Computed values

* gaseous RhOCl2, name: dichlorooxorhodium: B2GP-PLYP-D3(BJ)//ωB97X-D3(BJ) (remark: not checked against measurements; a ground state's spin is unsure) adiabatic ionization energy (AIE) 10.49 eV
* monoclinic gallium(III) oxide, (O_{i}–O_{i}) defect complex, charge -1, spin 1/2, about Ci symmetry, nucleus: O with 3 Ga at 1.84 to 1.96 Å, 2.52 Å from the atom with the most spin, mean of 2 alike: r2SCAN on HSE06 geometries (remark: this charge is never the stable one) eQV_zz/h at the ¹⁷O nucleus 5.34 MHz, net spin within the atom's Voronoi cell 0.019 electrons
* wurtzite aluminum nitride (P63mc, #186), point defect Ce_{Al}, defect charge +1, conc. 1E20 cm-3, w/o free-carrier scattering, directional avg.: r2SCAN + T-matrix and Boltzmann transport (remark: this method missed its lab check on dopants that give free carriers; the defect's scattering is probably a little low) κph at 300 K for a 20 nm phonon-boundary scattering length 28.2 W/m-K, κph at 300 K for a 100 nm phonon-boundary scattering length 56.5 W/m-K, κph at 300 K for a 1000 nm phonon-boundary scattering length 81.5 W/m-K
* gaseous C6F12O, name: perfluoro(2-methyl-3-pentanone): ωB97X-D3(BJ) shortest C–F bond 1.334 Å, longest C–F bond distance 1.367 Å, length of the shortest C-C bond 1.553 Å, greatest internuclear distance between two C atoms bonded to each other 1.559 Å, distance between bonded carbon and oxygen atoms 1.195 Å
* a-WO3 with 4.1 OH/nm² (W native oxide model), reaction O-H* + MoOCl4 → O-MoOCl3* + HCl, 1.46 nm² of surface per supercell: HSE06-D3(BJ)//r2SCAN+rVV10 (remark: not checked against measurements; one patch of a glass that a learned potential made) ΔEr for forming the adsorbed products from the non-interacting reactants -0.69 eV, ΔE, separated reactants → separated products -0.51 eV, desorption energy of the gaseous by-product 0.19 eV
* gas-phase dissociative attachment (e + Pt(CO)2(OH2) → CO + Pt(CO)(OH2)⁻): r2SCAN-D4//ωB97X-D3(BJ) (remark: not checked against measurements) 0 K thermochemical threshold energy 0.57 eV
* La3Ga4Cl (I4/mcm, #140), geometry optimized at the r²SCAN level: PBEsol + Boltzmann transport with a constant mean free path (remark: the same calculation in r2SCAN missed its lab check; the mean Hall coefficient's sign depends on the scattering that is assumed) ordinary Hall coefficient for B ∥ a and ωcτ ≪ 1 at 295 K (RH < 0 for electrons) -5.26 ×10⁻¹⁰ m³/C, 295 K low-field ordinary Hall coefficient (B along c, electrons negative, holes positive) 5.71 ×10⁻¹⁰ m³/C, directional mean of the ordinary Hall coefficient for ωcτ ≪ 1 at 295 K (RH < 0 for electrons) -1.60 ×10⁻¹⁰ m³/C
* the gas-phase dissociative ionization e⁻ + AuH → Au⁺ + H + 2 e⁻: PBE0-D3(BJ)//ωB97X-D3(BJ) (remark: not checked against measurements) 0 K thermochemical threshold energy 12.22 eV
* K + K system (two neutral atoms in free space), lowest electronic state found, unrestricted calculation: scalar-relativistic r2SCAN ⟨S^2⟩ at 1.1 Å separation 2.03, ⟨S^2⟩ at 1.2 Å separation 0.00, ⟨S^2⟩ at 1.3 Å separation 0.00, ⟨S^2⟩ at 1.4 Å separation 0.00, ⟨S^2⟩ at 1.5 Å separation 0.00, ⟨S^2⟩ at 1.6 Å separation 0.00
* elementary step RuCl(CO)* + * → RuCl* + CO* on Al-terminated RuAl(100): harmonic transition-state theory on rev-vdW-DF2 (remark: this method missed its lab check on barriers) log10 of the forward rate constant in s⁻¹ at 200 °C -4.2, log10 of the forward rate constant in s⁻¹ at 300 °C -1.3, log10 of the forward rate constant in s⁻¹ at 400 °C 0.8, common logarithm of the rate constant of the back reaction in s⁻¹ per site, at 300 °C and unit coverages 8.8
* gas-phase reaction Ti(N(CH3)2)4 → TiH(N(CH3)2)3 + CH3NCH2: CCSD(T)//PBE0-D3(BJ) (remark: not checked against measurements) reaction enthalpy ΔrH at T = 298 K 191.4 kJ/mol
* hydroxylated m-HfO2(-111) with terminal and bridging OH coverages of 2.3 and 2.3 nm⁻², Hf atom (bonded to 4 I, and to O of the surface) of intact adsorbed HfI4, surface coverage 0.76 nm⁻²: r2SCAN ΔSCF on r2SCAN+rVV10 geometries (remark: its lab check passed, but had no case like this; at best metastable, as a reacted form is lower; a bond of the surface opens; less sure for a transition metal in a compound) binding energy offset of the hafnium 4f7/2 photoemission peak from the substrate's own peak 0.78 eV, Hf 4f7/2 XPS shift due to initial-state effects, measured from the substrate's own peak 1.22 eV, final-state contribution to the Hf 4f7/2 core-level shift relative to the substrate peak -0.44 eV